Calculated properties

crystal & space group & system & functional & remark & minimum O–Ti separation (smallest of its 2 different values) [angstrom] & distance from oxygen to the closest titanium atom (greater of 2 distinct values) [angstrom] \\
\hline
TiO$_{2}$ & P4$_{2}$/mnm, tetragonal & (111) slab, rutile-type structure, 15.3 Å slab, relaxed in the 1×1 cell, a corrugated cut whose sides interlock by 0.24 Å, with O outermost on both sides, on one of the slab's two faces, for the outermost O atom & r2SCAN meta-GGA & may depend on the slab's thickness; the clean faces are a reconstruction, which may need heat to form & 1.605 & 1.812 \\